{"formula": "Al(CH₃)Cl₂* on Al-terminated Ni₂Al₃(10-11)", "xc": "rev-vdW-DF2", "remark": "this method missed its lab check on binding energies", "ΔG_ads (harmonic approximation, 200 °C, 10 Pa) [eV]": -1.06, "ΔG_ads (harmonic approximation, 300 °C, 10 Pa) [eV]": -0.80, "ΔG_ads (harmonic approximation, 400 °C, 10 Pa) [eV]": -0.54}
{"formula": "Rh(100) with adsorbed BHCl₂", "xc": "optB88-vdW//rev-vdW-DF2", "remark": "the same calculation in rev-vdW-DF2 missed its lab check on binding energies", "ΔG_ads (harmonic approximation, 200 °C, 10 Pa) [eV]": -0.66, "ΔG_ads (harmonic approximation, 300 °C, 10 Pa) [eV]": -0.41, "ΔG_ads (harmonic approximation, 400 °C, 10 Pa) [eV]": -0.17}
{"formula": "CO₂* on Al-terminated NiAl(100)", "xc": "optB88-vdW//rev-vdW-DF2", "remark": "the same calculation in rev-vdW-DF2 missed its lab check on binding energies", "ΔG_ads (harmonic approximation, 200 °C, 10 Pa) [eV]": -1.02, "ΔG_ads (harmonic approximation, 300 °C, 10 Pa) [eV]": -0.77, "ΔG_ads (harmonic approximation, 400 °C, 10 Pa) [eV]": -0.52}
{"formula": "Al(C2H5)2(acac) adsorbed on Al/Cu-terminated η2-CuAl(001) (axes b < c < a)", "case": "acac: acetylacetonate", "xc": "rev-vdW-DF2", "remark": "this method missed its lab check on binding energies", "ΔG_ads (harmonic approximation, 200 °C, 10 Pa) [eV]": -0.67, "ΔG_ads (harmonic approximation, 300 °C, 10 Pa) [eV]": -0.32, "ΔG_ads (harmonic approximation, 400 °C, 10 Pa) [eV]": 0.01}
{"formula": "1,3-CHD(ads) on Pt(111)", "case": "chd: 1,3-cyclohexadiene", "xc": "optB88-vdW//rev-vdW-DF2", "remark": "the same calculation in rev-vdW-DF2 missed its lab check on binding energies", "ΔG_ads (harmonic approximation, 200 °C, 10 Pa) [eV]": -0.89, "ΔG_ads (harmonic approximation, 300 °C, 10 Pa) [eV]": -0.59, "ΔG_ads (harmonic approximation, 400 °C, 10 Pa) [eV]": -0.30}
{"formula": "Al(CH₃CH(CH₂)CH₃)2(Me-amd) adsorbate on the (Al,Ru)-terminated RuAl(110) slab", "case": "Me-amd: N,N'-dimethylacetamidinate", "xc": "r2SCAN+rVV10//rev-vdW-DF2", "remark": "the same calculation in rev-vdW-DF2 missed its lab check on binding energies; the slab's lower magnetic state isn't used", "ΔG_ads (harmonic approximation, 200 °C, 10 Pa) [eV]": -1.44, "ΔG_ads (harmonic approximation, 300 °C, 10 Pa) [eV]": -1.07, "ΔG_ads (harmonic approximation, 400 °C, 10 Pa) [eV]": -0.71}
{"formula": "Ir(acac)3(ads) on Ir(100)", "case": "acac: acetylacetonate", "xc": "rev-vdW-DF2", "remark": "this method missed its lab check on binding energies", "ΔG_ads (harmonic approximation, 200 °C, 10 Pa) [eV]": -1.35, "ΔG_ads (harmonic approximation, 300 °C, 10 Pa) [eV]": -0.97, "ΔG_ads (harmonic approximation, 400 °C, 10 Pa) [eV]": -0.60}
{"formula": "adsorbed HBr on the Mo–Si-terminated t-MoSi₂(110) surface (t = tetragonal)", "xc": "optB88-vdW//rev-vdW-DF2", "remark": "the same calculation in rev-vdW-DF2 missed its lab check on binding energies", "ΔG_ads (harmonic approximation, 200 °C, 10 Pa) [eV]": 0.43, "ΔG_ads (harmonic approximation, 300 °C, 10 Pa) [eV]": 0.64, "ΔG_ads (harmonic approximation, 400 °C, 10 Pa) [eV]": 0.85}
{"formula": "AlCpCl2 adsorbed on Al/Cu-terminated θ-CuAl2(101)", "xc": "rev-vdW-DF2", "remark": "this method missed its lab check on binding energies", "ΔG_ads (harmonic approximation, 200 °C, 10 Pa) [eV]": -0.37, "ΔG_ads (harmonic approximation, 300 °C, 10 Pa) [eV]": -0.11, "ΔG_ads (harmonic approximation, 400 °C, 10 Pa) [eV]": 0.15}
{"formula": "AlHBr2 adsorbed on Al-terminated D023-ZrAl3(110)", "xc": "rev-vdW-DF2", "remark": "this method missed its lab check on binding energies", "ΔG_ads (harmonic approximation, 200 °C, 10 Pa) [eV]": -1.01, "ΔG_ads (harmonic approximation, 300 °C, 10 Pa) [eV]": -0.75, "ΔG_ads (harmonic approximation, 400 °C, 10 Pa) [eV]": -0.48}
{"formula": "CH₂CHNCCH₂ adsorbed on the Co/Si termination of CoSi₂(110)", "xc": "RPBE//rev-vdW-DF2", "remark": "the same calculation in rev-vdW-DF2 missed its lab check on binding energies; the surface itself rearranges", "ΔG_ads (harmonic approximation, 200 °C, 10 Pa) [eV]": 0.07, "ΔG_ads (harmonic approximation, 300 °C, 10 Pa) [eV]": 0.40, "ΔG_ads (harmonic approximation, 400 °C, 10 Pa) [eV]": 0.74}